Compound  Space group  System  measured  Method  Remark  Result
GeV₃O₉  Cc  -  -  r2SCAN+U  -  mass density 3.24 g/cm³; signed distance to the hull of all other phases (positive above) 54 meV/atom
Hf₂TiN  Immm  -  -  DFT (r2SCAN)  -  mass density 10.72 g/cm³; signed distance to the hull of all other phases (positive above) 60 meV/atom; cohesive energy of the solid 6.57 eV/atom; Fermi-level density of states 0.45 per eV per atom
MgBeTe₂  I4̄2d  -  -  AFQMC on cohesion (against r2SCAN+rVV10)  -  ΔE_coh (AFQMC − DFT) -0.14 eV/atom
TiNiSi-type ScRuSi  -  -  -  DFT (r2SCAN)  -  net magnetic moment μ 0.00 μB per atom
LiGdMo₂O₈  P2/c  -  -  r2SCAN+U  the magnetic order is undecided  net magnetic moment μ 0.00 μB per atom
SbTe  P3̄m1  -  -  r2SCAN+rVV10  -  G-modulus 22 GPa; elastic modulus 53 GPa
CaIrF₆  R3̄  -  -  hybrid DFT (HSE06)  -  calculated smallest direct gap 2.20 eV
MoGa2  Fddd  (001) surface  -  r2SCAN+rVV10  -  vacuum work function 4.32 eV
ThRuSi3  I4mm  (110) surface  -  DFT (r2SCAN)  -  vacuum work function 4.12 eV
(010)-oriented Ca₂CrNbO₆ surface  P2₁/c  -  -  DFT (r2SCAN)  -  surface energy σ 1.52 J/m2
InGeTe₃  R3̄  light: 638, lifetime: 1, gap: HSE06, bands: semilocal  -  HSE06, with r2SCAN's spin-orbit correction  -  calculated cell absorber Eg 0.99 eV
NaCl-type ScS  -  -  -  r2SCAN+rVV10  -  net magnetic moment μ 0.00 μB per atom
V₄Zn  I4/mmm  -  -  DFT (r2SCAN)  -  net magnetic moment μ 0.00 μB per atom
Ba₂CdS₃  Pnma  -  -  r2SCAN+rVV10  -  net magnetic moment μ 0.00 μB per atom
KClO₄  Pnma  -  band gap = 6.0 eV (approximate value)  hybrid DFT (HSE06)  -  calculated smallest direct gap 8.04 eV
Hf₃Se₄  P6₃/m  -  -  DFT (r2SCAN)  -  heat of formation -1.38 eV/atom
RhPdP  P4/nmm  -  -  DFT (r2SCAN)  -  relative energy of the MgAgAs-type (half-Heusler) polymorph 62 meV/atom
Li₂CuO₂  Immm  -  -  r2SCAN+U  -  incompressibility 100 GPa
ErPt₃Ga₂  P6₃/mmc  -  -  DFT (r2SCAN)  -  heat of formation -1.05 eV/atom
AgTe₅  Cmcm  -  -  hybrid DFT (HSE06)  -  calculated Eg 0.00 eV
(112)-oriented ZrCr₂ surface  Cmcm  -  -  DFT (r2SCAN)  -  surface energy σ 2.03 J/m2
MoMnAs2  P21/m  -  -  DFT (r2SCAN)  -  largest local moment 3.73 Bohr magnetons; μ0M 0.00 T; magnitude of the spin polarization at the Fermi level 0.00 %; energy of the lowest non-ferromagnetic order relative to the ferromagnetic state -86 meV per magnetic atom
BaCu₄S₃  Pnma  -  -  DFT (r2SCAN)  -  mass density 5.54 g/cm³; signed distance to the hull of all other phases (positive above) 10 meV/atom; cohesive energy of the solid 4.10 eV/atom
cryolite-type Na₃InF₆  -  -  -  G0W0 with spin-orbit coupling  -  calculated Eg 10.19 eV